First-principles data

1. a-InGaZnO (In:Ga:Zn = 2:1:3), In atom (bonded to 6 O; 3.65 Å from the defect) at an O vacancy (charge 0; the missing O was bonded to 2 In and 2 Zn; nearest metals Zn at 1.4 Å, In at 1.8 Å, Zn at 1.9 Å, In at 2.5 Å and In at 3.5 Å): HSE06 on r²SCAN geometries (remark: such values missed their lab check, which had only other elements; a learned potential made the glass) quadrupole coupling C_Q of ¹¹⁵In 159 MHz
2. a Si dangling bond (backed by two Si and one O) near the interface of Al2O3 on Si(001), 0.6 Å into the Si from interface 1, the upper (001) face of Si against Al2O3, total charge -1, reaction: Si-H + H in a bond of the channel → bare Si + H2: HSE06 + transition-state theory with a kT/h prefactor (remark: one path at one site in one model; the bonds that change differ from those named; this method missed its lab check) log10 of the zero-point-corrected forward rate per second (at 125 °C) -0.1, log10 of the zero-point-corrected forward rate per second (at 400 °C) 5.5, log10 of the zero-point-corrected reverse rate per second (at 125 °C) 0.5, log10 of the zero-point-corrected reverse rate per second (at 400 °C) 5.8
3. m-HfO₂(1̄11) surface with mixed hydroxylation, 2.3 bridging and 2.3 terminal OH per nm², reaction O-H* + O-Zr(C5H5)(NMe2)2* → (O)2Zr(C5H5)(NMe2)* + HNMe2 (later ligand exchange; following O-H* + ZrCp(NMe2)3 → O-Zr(C5H5)(NMe2)2* + HNMe2; the grafted Zr is bonded to two O of the surface), surface supercell of 1.31 nm²: transition-state theory on r²SCAN+rVV10 (remark: this method missed its lab check on barriers; a higher saddle may lie on the way; the products lie above the transition state) log10 of the rate constant of crossing the barrier in s⁻¹ (100 °C) -1.5, log10 of the rate constant of crossing the barrier in s⁻¹ (200 °C) 1.6, log10 of the rate constant of crossing the barrier in s⁻¹ (300 °C) 3.7, log10 of the rate constant of crossing the barrier in s⁻¹ (400 °C) 5.2
4. Ti2CN (I41/amd), Sn migration by the vacancy mechanism, an ordered alloy, on Ti's site, paired with a vacancy of Ti: PBEsol on r²SCAN geometries (remark: not checked against measurements; activation energies built on it missed their lab check) migration barrier (in all three dimensions) 4.45 eV, top of the highest hop in which the guest moves (above the lowest guest-vacancy pair) 2.37 eV